Simulation summary

| crystal | symmetry | case | theory | result | experiment |
|---|---|---|---|---|---|
| Cu2MnTi2O8 | C2, monoclinic | - | r2SCAN+U | energy of formation -2.12 eV/atom | - |
| PON | I41/a | - | r2SCAN, at 300 K with vibrations | volume at 300 K with vibrations by r2SCAN 16.41 Å³ per atom | - |
| Mg2GeSiN4 | Pmn21 | - | Boltzmann equation in r2SCAN | share of the lattice thermal conductivity that is tunnelling between modes at 300 K by the Boltzmann equation in r2SCAN 0.37 %; ratio of the best direction's lattice thermal conductivity to the worst's at 300 K by the Boltzmann equation in r2SCAN 1.67; lattice thermal conductivity in r2SCAN at 300 K in the worst direction 45.0 W/(m K); mean width of the phonons, as a share of their frequency, at 300 K by the Boltzmann equation in r2SCAN 0.41 %; mean lattice thermal conductivity at 300 K by the Boltzmann equation in r2SCAN 63.49 W/(m K) | - |
| (01-12) AgBiTi2O6 surface | R3, rhombohedral | - | r2SCAN+rVV10 | surface energy 1.16 J/m2 | - |
| TaW2B3 | Cmcm, orthorhombic | - | Meep, on r2SCAN+D4 | wire-grid extinction ratio at 248 nm 38.3 dB; wire-grid transmittance at 248 nm 42 % | - |
| HfZrN2 | R-3m | - | r2SCAN | phonon-limited resistivity at 300 K 18.6 μΩ cm | - |
| Pb3Sb4O9 | R3, rhombohedral | temperature: 300 | r2SCAN | lattice thermal conductivity along c at 300 K by the Boltzmann equation in r2SCAN 0.51 W/(m K) | - |
| Hf3InP2 | P63/mmc, hexagonal | - | r2SCAN | energy of formation -1.01 eV/atom | - |
| TaVO4 | I41md | - | r2SCAN+U, with HSE06's ε∞ | static permittivity 39.9 | - |
| Pd2CuZn2Al | P212121, orthorhombic | - | r2SCAN | net moment 0.00 μB/atom | - |
| LuRh2In | Fm-3m, cubic | - | r2SCAN | density 11.89 g/cm³; energy above competing phases 8 meV/atom; cohesive energy 5.28 eV/atom; states at Fermi level 0.22 per eV per atom | - |
| SnGe2O6 | P42/mnm, tetragonal | - | TASK | computed excess of the least direct gap over the band gap in TASK 0.00 eV | - |
| B1 KF | - | - | r2SCAN | energy of formation -2.93 eV/atom | formation enthalpy = -134.46 kcal/mol (rock-salt) |
| ordered Ge0.75Si0.25 | P-4m2, tetragonal | - | HSE06 | computed least direct gap 1.18 eV; computed band gap with spin-orbit coupling 0.81 eV; density 4.61 g/cm³; energy above competing phases 11 meV/atom | - |
| Cu3BSe4 | I-42m | - | HSE06 | computed band gap 0.00 eV | - |
| beta-NaFeO2-type MgSiN2 | - | - | r2SCAN+rVV10 | lattice thermal conductivity in its best direction at 300 K by the Boltzmann equation in r2SCAN 62.59 W/(m K) | - |